First-principles data

With r2SCAN with a full core hole, we obtain for an O atom (neighbours Ga at 1.86 Å (which has 4 O), In at 2.06 Å (5 O), In at 2.17 Å (3 O); 3.22 Å from the defect) at an O vacancy (charge 0; the missing O was bonded to 3 In; nearest metals In at 1.4 Å, In at 2.1 Å, In at 2.2 Å, In at 3.2 Å and In at 3.6 Å) in amorphous In-Ga-Zn-O (In:Ga:Zn = 10:1:1) (1 eV broadening, energies calibrated against the measured ZnO peak) (remark: such values missed their lab check; a learned potential made the glass) an E_onset (O K-edge, σ = 0.25 Mb) of 531.34 eV, a center of mass of the O K-edge XAS spectrum between 528 and 548 eV of 538.16 eV, a position of the 1st of 3 absorption peaks at the O K edge of 534.4 eV, an O K-edge XAS peak position (peak 2 of 3) of 537.8 eV and a hν at O K-edge XAS peak 3 of 3 of 539.5 eV. Calculations on an O atom (neighbours In at 2.19 Å (which has 4 O), In at 2.20 Å (5 O), In at 2.21 Å (6 O), In at 2.24 Å (5 O); 2.76 Å from the defect) at an O vacancy (charge 0; the missing O was bonded to 2 In and 1 Ga; nearest metals Ga at 1.7 Å, In at 1.9 Å, In at 2.0 Å, Ga at 3.7 Å and In at 3.7 Å) in amorphous indium gallium oxide with an atomic In:Ga ratio of 1:1 (1 eV broadening, energies calibrated against the measured ZnO peak) with LAK with a full core hole on r2SCAN geometries (remark: such values missed their lab check; a learned potential made the glass; the structure isn't a minimum in HSE06) yield an E_onset (O K-edge, σ = 0.25 Mb) of 531.03 eV, a center of mass of the O K-edge XAS spectrum between 528 and 548 eV of 538.17 eV, a position of the 1st of 3 absorption peaks at the O K edge of 532.2 eV, an O K-edge XAS peak position (peak 2 of 3) of 535.8 eV and a hν at O K-edge XAS peak 3 of 3 of 539.3 eV. With r2SCAN with half a core hole, we obtain for an O atom (neighbours Zn at 1.87 Å (which has 4 O), Zn at 1.97 Å (5 O), In at 2.04 Å (6 O)) in amorphous InGaZnO4 (defect-free, quenched sample 7, 1 eV broadening, energy scale calibrated to ZnO's measured peak) (remark: such values missed their lab check; a learned potential made the glass) an E_onset (O K-edge, σ = 0.25 Mb) of 531.42 eV, a center of mass of the O K-edge XAS spectrum between 528 and 548 eV of 538.69 eV, a position of the 1st of 4 absorption peaks at the O K edge of 533.1 eV, an O K-edge XAS peak position (peak 2 of 4) of 535.8 eV, a hν at O K-edge XAS peak 3 of 4 of 537.6 eV and a photon energy of the 4th of 4 absorption maxima at the oxygen K edge of 543.2 eV. Calculations on an O atom (neighbours Ga at 1.87 Å (which has 4 O), Ga at 2.05 Å (5 O), In at 2.10 Å (5 O)) in amorphous In-Ga oxide (In:Ga = 3:1) (defect-free, quenched sample 2, 1 eV broadening, energy scale calibrated to ZnO's measured peak) with LAK with a full core hole on r2SCAN geometries (remark: such values missed their lab check; a learned potential made the glass) yield an E_onset (O K-edge, σ = 0.25 Mb) of 532.15 eV, a center of mass of the O K-edge XAS spectrum between 528 and 548 eV of 538.37 eV, a position of the 1st of 3 absorption peaks at the O K edge of 534.6 eV, an O K-edge XAS peak position (peak 2 of 3) of 538.9 eV and a hν at O K-edge XAS peak 3 of 3 of 542.9 eV. Calculations on an O atom (of a hydroxyl; neighbours Ga at 1.86 Å (which has 4 O), In at 2.31 Å (6 O), Zn at 2.39 Å (5 O); H at 0.973 Å; 0.97 Å from the defect) at interstitial H (charge +1; as a hydroxyl; nearest metals Ga at 2.4 Å, In at 2.5 Å, Zn at 2.8 Å, Ga at 2.9 Å and In at 3.4 Å) in amorphous In-Ga-Zn-O (In:Ga:Zn = 2:2:1) (1 eV broadening, energies calibrated against the measured ZnO peak) with r2SCAN with half a core hole (remark: such values missed their lab check; a learned potential made the glass) yield an E_onset (O K-edge, σ = 0.25 Mb) of 534.12 eV, a center of mass of the O K-edge XAS spectrum between 528 and 548 eV of 540.30 eV, a position of the 1st of 3 absorption peaks at the O K edge of 536.4 eV, an O K-edge XAS peak position (peak 2 of 3) of 539.0 eV and a hν at O K-edge XAS peak 3 of 3 of 541.3 eV. Calculations on an O atom (neighbours Zn at 1.96 Å (which has 4 O), Zn at 1.97 Å (4 O), Zn at 2.04 Å (4 O), In at 2.10 Å (6 O)) in amorphous In-Zn oxide (In:Zn = 1:3) (defect-free, quenched sample 3, 1 eV broadening, energy scale calibrated to ZnO's measured peak) with LAK with a full core hole on r2SCAN geometries (remark: such values missed their lab check; a learned potential made the glass) yield an E_onset (O K-edge, σ = 0.25 Mb) of 531.81 eV, a center of mass of the O K-edge XAS spectrum between 528 and 548 eV of 538.59 eV, a position of the 1st of 3 absorption peaks at the O K edge of 536.8 eV, an O K-edge XAS peak position (peak 2 of 3) of 539.1 eV and a hν at O K-edge XAS peak 3 of 3 of 545.1 eV. Calculations on an O atom (neighbours Ga at 1.85 Å (which has 4 O), Zn at 1.91 Å (4 O), In at 2.15 Å (6 O)) in amorphous In-Ga-Zn-O (In:Ga:Zn = 1:2:1) (undefected host, quenched structure no. 1, broadening width 1 eV, energies corrected to reproduce the experimental peak in ZnO) with r2SCAN with half a core hole (remark: such values missed their lab check; a learned potential made the glass) yield an E_onset (O K-edge, σ = 0.25 Mb) of 532.49 eV, a center of mass of the O K-edge XAS spectrum between 528 and 548 eV of 538.58 eV, a position of the 1st of 3 absorption peaks at the O K edge of 534.2 eV, an O K-edge XAS peak position (peak 2 of 3) of 536.1 eV and a hν at O K-edge XAS peak 3 of 3 of 543.2 eV. With r2SCAN with a full core hole, we obtain for an O atom (neighbours Zn at 1.91 Å (which has 4 O), Zn at 2.04 Å (5 O), In at 2.12 Å (6 O)) in amorphous In-Ga-Zn-O (In:Ga:Zn = 4:2:3) (quenched structure 4 without defects, reorganized into a lower-energy form, spectrum broadened by 1 eV, energy scale aligned using the measured ZnO peak) (remark: such values missed their lab check; a learned potential made the glass) an E_onset (O K-edge, σ = 0.25 Mb) of 531.29 eV, a center of mass of the O K-edge XAS spectrum between 528 and 548 eV of 538.50 eV, a position of the 1st of 2 absorption peaks at the O K edge of 533.8 eV and an O K-edge XAS peak position (peak 2 of 2) of 540.3 eV. Calculations on an O atom (neighbours Ga at 1.88 Å (which has 4 O), Zn at 2.02 Å (4 O), In at 2.15 Å (6 O), Zn at 2.19 Å (5 O)) in amorphous In-Ga-Zn-O (In:Ga:Zn = 5:1:6) (undefected host, quenched structure no. 2, broadening width 1 eV, energies corrected to reproduce the experimental peak in ZnO) with r2SCAN with half a core hole (remark: such values missed their lab check; a learned potential made the glass) yield an E_onset (O K-edge, σ = 0.25 Mb) of 532.24 eV, a center of mass of the O K-edge XAS spectrum between 528 and 548 eV of 538.70 eV, a position of the 1st of 2 absorption peaks at the O K edge of 535.1 eV and an O K-edge XAS peak position (peak 2 of 2) of 538.7 eV. With LAK with a full core hole on r2SCAN geometries, we obtain for an O atom (neighbours Zn at 1.98 Å (which has 5 O), In at 2.13 Å (4 O), In at 2.16 Å (6 O), In at 2.22 Å (6 O); 2.96 Å from the defect) at an O vacancy (charge 0; the missing O was bonded to 2 In, 1 Ga and 1 Zn; nearest metals Ga at 1.3 Å, In at 2.0 Å, In at 2.4 Å, Zn at 2.5 Å and In at 3.5 Å) in amorphous In-Ga-Zn oxide (In:Ga:Zn = 4:1:1) (1 eV broadening, energy scale calibrated to ZnO's measured peak) (remark: such values missed their lab check; a learned potential made the glass) an E_onset (O K-edge, σ = 0.25 Mb) of 531.36 eV, a center of mass of the O K-edge XAS spectrum between 528 and 548 eV of 538.60 eV, a position of the 1st of 5 absorption peaks at the O K edge of 533.4 eV, an O K-edge XAS peak position (peak 2 of 5) of 535.6 eV, a hν at O K-edge XAS peak 3 of 5 of 537.6 eV and a photon energy of the 4th of 5 absorption maxima at the oxygen K edge of 539.4 eV. With LAK with a full core hole on r2SCAN geometries, we obtain for an O atom (neighbours Zn at 1.95 Å (which has 5 O), Zn at 1.98 Å (4 O), Zn at 2.07 Å (5 O), In at 2.24 Å (6 O)) in amorphous In-Zn oxide (In:Zn = 1:1) (defect-free, quenched sample 2, 1 eV broadening, energy scale calibrated to ZnO's measured peak) (remark: such values missed their lab check; a learned potential made the glass) an E_onset (O K-edge, σ = 0.25 Mb) of 531.88 eV, a center of mass of the O K-edge XAS spectrum between 528 and 548 eV of 538.26 eV, a position of the 1st of 2 absorption peaks at the O K edge of 534.4 eV and an O K-edge XAS peak position (peak 2 of 2) of 536.9 eV. Calculations on the mean spectrum of 8 random O atoms in amorphous Ga2O3 (a-Ga2O3) (undefected host, quenched structure no. 3, broadening width 1 eV, energies corrected to reproduce the experimental peak in ZnO) with r2SCAN with a full core hole (remark: such values missed their lab check; a learned potential made the glass) yield an E_onset (O K-edge, σ = 0.25 Mb) of 532.76 eV, a center of mass of the O K-edge XAS spectrum between 528 and 548 eV of 538.98 eV, a position of the 1st of 2 absorption peaks at the O K edge of 534.6 eV and an O K-edge XAS peak position (peak 2 of 2) of 537.7 eV. With r2SCAN with half a core hole, we obtain for an O atom (neighbours Ga at 1.90 Å (which has 4 O), Zn at 1.94 Å (4 O), Zn at 1.98 Å (3 O), Zn at 2.06 Å (4 O); 3.45 Å from the defect) at an O vacancy (charge 0; the missing O was bonded to 4 Zn; nearest metals Zn at 1.5 Å, Zn at 1.8 Å, Zn at 1.9 Å, Zn at 2.8 Å and Zn at 3.3 Å) in amorphous In-Ga-Zn oxide (In:Ga:Zn = 1:1:4) (1 eV broadening, energy scale calibrated to ZnO's measured peak) (remark: such values missed their lab check; a learned potential made the glass) an E_onset (O K-edge, σ = 0.25 Mb) of 532.27 eV, a center of mass of the O K-edge XAS spectrum between 528 and 548 eV of 539.01 eV and a position of the only O K-edge absorption peak of 537.5 eV. Calculations on an O atom (neighbours Ga at 1.85 Å (which has 4 O), Ga at 1.89 Å (4 O), Zn at 1.98 Å (4 O)) in amorphous In-Ga-Zn-O (In:Ga:Zn = 1:3:2) (undefected host, quenched structure no. 1, broadening width 1 eV, energies corrected to reproduce the experimental peak in ZnO) with LAK with a full core hole on r2SCAN geometries (remark: such values missed their lab check; a learned potential made the glass) yield an E_onset (O K-edge, σ = 0.25 Mb) of 532.68 eV, a center of mass of the O K-edge XAS spectrum between 528 and 548 eV of 538.47 eV, a position of the 1st of 3 absorption peaks at the O K edge of 535.1 eV, an O K-edge XAS peak position (peak 2 of 3) of 539.9 eV and a hν at O K-edge XAS peak 3 of 3 of 544.5 eV. Calculations on an O atom (neighbours Ga at 1.79 Å (which has 4 O), Zn at 1.89 Å (4 O), Zn at 1.97 Å (5 O)) in amorphous In-Ga-Zn-O (In:Ga:Zn = 1:3:6) (undefected host, quenched structure no. 2, broadening width 1 eV, energies corrected to reproduce the experimental peak in ZnO) with LAK with a full core hole on r2SCAN geometries (remark: such values missed their lab check; a learned potential made the glass) yield an E_onset (O K-edge, σ = 0.25 Mb) of 532.32 eV, a center of mass of the O K-edge XAS spectrum between 528 and 548 eV of 538.63 eV and a position of the only O K-edge absorption peak of 535.5 eV. Calculations on an O atom (neighbours Zn at 1.91 Å (which has 4 O), In at 2.03 Å (4 O), In at 2.12 Å (5 O)) in amorphous In-Ga-Zn-O (In:Ga:Zn = 3:1:2) (undefected host, quenched structure no. 3, broadening width 1 eV, energies corrected to reproduce the experimental peak in ZnO) with r2SCAN with a full core hole (remark: such values missed their lab check; a learned potential made the glass) yield an E_onset (O K-edge, σ = 0.25 Mb) of 531.51 eV, a center of mass of the O K-edge XAS spectrum between 528 and 548 eV of 538.39 eV, a position of the 1st of 2 absorption peaks at the O K edge of 533.6 eV and an O K-edge XAS peak position (peak 2 of 2) of 535.8 eV. With r2SCAN with a full core hole, we obtain for an O atom (neighbours In at 2.05 Å (which has 5 O), In at 2.08 Å (5 O), In at 2.15 Å (6 O)) in amorphous In-Ga-Zn-O (In:Ga:Zn = 2:1:2) (undefected host, quenched structure no. 3, broadening width 1 eV, energies corrected to reproduce the experimental peak in ZnO) (remark: such values missed their lab check; a learned potential made the glass) an E_onset (O K-edge, σ = 0.25 Mb) of 531.06 eV, a center of mass of the O K-edge XAS spectrum between 528 and 548 eV of 538.09 eV, a position of the 1st of 3 absorption peaks at the O K edge of 532.7 eV, an O K-edge XAS peak position (peak 2 of 3) of 537.4 eV and a hν at O K-edge XAS peak 3 of 3 of 541.2 eV. With r2SCAN with half a core hole, we obtain for an O atom (of a hydroxyl; neighbours Zn at 1.93 Å (which has 4 O), Zn at 2.05 Å (5 O), Zn at 2.06 Å (4 O); H at 0.984 Å; 0.98 Å from the defect) at interstitial H (charge +1; as a hydroxyl; nearest metals Zn at 2.3 Å, Zn at 2.6 Å, Zn at 2.6 Å, In at 2.7 Å and In at 2.8 Å) in amorphous In-Ga-Zn-O (In:Ga:Zn = 1:1:2) (1 eV broadening, energies calibrated against the measured ZnO peak) (remark: such values missed their lab check; a learned potential made the glass) an E_onset (O K-edge, σ = 0.25 Mb) of 533.91 eV, a center of mass of the O K-edge XAS spectrum between 528 and 548 eV of 540.52 eV, a position of the 1st of 2 absorption peaks at the O K edge of 536.9 eV and an O K-edge XAS peak position (peak 2 of 2) of 540.6 eV. With LAK with a full core hole on r2SCAN geometries, we obtain for an O atom (neighbours In at 2.07 Å (which has 5 O), In at 2.17 Å (6 O), In at 2.24 Å (6 O); 2.66 Å from the defect) at an O vacancy (charge +2; the missing O was bonded to 4 In; nearest metals In at 2.1 Å, In at 2.2 Å, In at 2.3 Å, In at 2.7 Å and In at 3.5 Å) in amorphous In2O3 (a-In2O3) (1 eV broadening, energies calibrated against the measured ZnO peak) (remark: such values missed their lab check; a learned potential made the glass; the structure isn't a minimum in HSE06; includes a lasting rearrangement of the glass) an E_onset (O K-edge, σ = 0.25 Mb) of 530.71 eV, a center of mass of the O K-edge XAS spectrum between 528 and 548 eV of 538.16 eV, a position of the 1st of 4 absorption peaks at the O K edge of 533.2 eV, an O K-edge XAS peak position (peak 2 of 4) of 535.7 eV, a hν at O K-edge XAS peak 3 of 4 of 538.6 eV and a photon energy of the 4th of 4 absorption maxima at the oxygen K edge of 541.0 eV. With LAK with a full core hole on r2SCAN geometries, we obtain for an O atom (neighbours Ga at 1.87 Å (which has 5 O), In at 2.06 Å (6 O), In at 2.10 Å (5 O)) in amorphous In-Ga-Zn oxide (In:Ga:Zn = 2:1:1) (defect-free, quenched sample 3, 1 eV broadening, energy scale calibrated to ZnO's measured peak) (remark: such values missed their lab check; a learned potential made the glass) an E_onset (O K-edge, σ = 0.25 Mb) of 531.73 eV, a center of mass of the O K-edge XAS spectrum between 528 and 548 eV of 538.54 eV, a position of the 1st of 3 absorption peaks at the O K edge of 533.6 eV, an O K-edge XAS peak position (peak 2 of 3) of 535.6 eV and a hν at O K-edge XAS peak 3 of 3 of 538.8 eV. With r2SCAN with half a core hole, we obtain for an O atom (neighbours In at 2.07 Å (which has 5 O), In at 2.11 Å (5 O), In at 2.12 Å (5 O)) in amorphous In-Ga-Zn-O (In:Ga:Zn = 3:1:1) (undefected host, quenched structure no. 2, broadening width 1 eV, energies corrected to reproduce the experimental peak in ZnO) (remark: such values missed their lab check; a learned potential made the glass) an E_onset (O K-edge, σ = 0.25 Mb) of 531.07 eV, a center of mass of the O K-edge XAS spectrum between 528 and 548 eV of 538.45 eV, a position of the 1st of 3 absorption peaks at the O K edge of 533.2 eV, an O K-edge XAS peak position (peak 2 of 3) of 536.2 eV and a hν at O K-edge XAS peak 3 of 3 of 540.5 eV.